First-principles data

| Crystal | Space group | Case | Functional | Remark | Result |
|---|---|---|---|---|---|
| Nb11W | Immm | +0.75% [010] uniaxial strain | PBEsol | - | density of states within about 0.4 eV of the Fermi energy 1.302 states/eV per atom; E_strain 0.246 meV atom⁻¹; uniaxial stress (+ tensile, − compressive) 0.572 GPa |
| BeTl2GeTe4 | I-42m | I-42m order with 33% unlike pairs | PBEsol | - | density of states within about 0.4 eV of the Fermi energy 0.301 states/eV per atom; E − E(I-42m order, 100% unlike pairs) 29.34 meV atom⁻¹ |
| NbW3S7Se | P3m1 | - | r2SCAN+rVV10 | - | density of states within about 0.4 eV of the Fermi energy 0.200 states/eV per atom |
| ordered Cu2PbSe0.5S0.5Te2 | Cm | - | MS-B86bl | - | density of states within about 0.4 eV of the Fermi energy 0.541 states/eV per atom |
| BaCu4Se3 | Cmcm | +3% biaxial strain parallel to (100) | LDA | - | density of states within about 0.4 eV of the Fermi energy 0.099 states/eV per atom |
| C12H16Cl2AuN4O2 | P-1 | -0.8% biaxial strain parallel to (001) | HSE06+D3(BJ) | doubtful: the average over energy may be far from the value at the Fermi level itself, and can even change the other way | density of states within about 0.4 eV of the Fermi energy 0.066 states/eV per atom |
| NpSi2 | C2/c | - | HSE06 | - | density of states within about 0.4 eV of the Fermi energy 0.492 states/eV per atom; max. atomic spin moment ms 3.537 μB |
| NbMoSiC3 | P3m1 | P3m1 order with 14% unlike pairs | HSE06 | - | density of states within about 0.4 eV of the Fermi energy 0.265 states/eV per atom |